First-principles data

We ran r²SCAN+D3(BJ)-ATM on Sc3GaO6 [R3] (at 5 GPa) and found that its volume per atom is 11.5 Å3/atom.
When Pb2SeTe [R-3m] is calculated with optB88-vdW, the volume per atom is 33.7 Å3/atom.
We ran MACE-MPA-0 (machine-learned potential) on TiClF [P6_3/mmc] and found that its volume per atom is 24.0 Å3/atom.
When Mg4CuO5 [I4/mmm] is calculated with PET-OMat-S (machine-learned potential), the volume per atom is 9.6 Å3/atom.